DFT results

| compound | symmetry | system | functional | remark | formation enthalpy [eV] |
|---|---|---|---|---|---|
| Ba1 Se1 Te1 | Imm2 | neutral missing Ba atom (next to 3 Se and 4 Te), 36-atom simulation cell, with respect to the elemental phases | r2SCAN | - | 5.55 |
| Al2 As2 In3 N3 | Cm | neutral missing N atom (site 2 of 3), 30-atom simulation cell, with respect to the elemental phases | r2SCAN | - | 2.36 |
| intermetallic MgSc6Cu5 | Cmmm | neutral Sc on the Cu site (site 3 of 3), 36-atom simulation cell, with respect to the elemental phases | r2SCAN+D3(BJ) | - | 1.72 |
| Ga4Al2PAs5 | R3 | neutral Ga-on-P antisite, 48-atom cell, from the pure elements | r2SCAN | - | 2.61 |
| I4 Te1 | P-1 | neutral missing I atom (site 4 of 4), supercell of 30 atoms, under iodine-rich conditions | r2SCAN+D3(BJ) | doubtful: it includes the strain energy of another functional's geometry | 1.45 |
| intermetallic Sc4WRu5 | P4/mmm | neutral Sc on the W site, 40-atom simulation cell, with respect to the elemental phases | MACE-MPA-0 (machine-learned potential) | - | -1.50 |
| intermetallic Ag3In5Sn | Cm | neutral Ag on the In site (site 3 of 5), 27-atom simulation cell, with respect to the elemental phases | PBEsol | - | 0.08 |
| Al1 B5 Ga2 N8 | Pm | neutral missing N atom (site 5 of 8), 32-atom simulation cell, with respect to the elemental phases | r2SCAN | - | 6.51 |